Compound  Symmetry  Case  Functional  Result
Cd2AsCl  P3m1, No. 156  -  PET-OMAD-S+D3(BJ) (machine-learned potential)  isotropic shear modulus μ (Hill approximation) 7.83 GPa; E_Hill 21.66 GPa; single-crystal elastic constant C11 67.38 GPa; single-crystal elastic constant C12 50.24 GPa; single-crystal elastic constant C13 19.97 GPa; single-crystal elastic constant C33 24.67 GPa
KLaSn2O6  Cmmm  on the lattice of KLaTi2O6  PBEsol  isotropic shear modulus μ (Hill approximation) 111.5 GPa; E_Hill 295.2 GPa; isotropic Poisson ratio (VRH) 0.323; longitudinal wave velocity of the polycrystalline aggregate 7.696 km/s; polycrystalline transverse sound velocity 3.932 km/s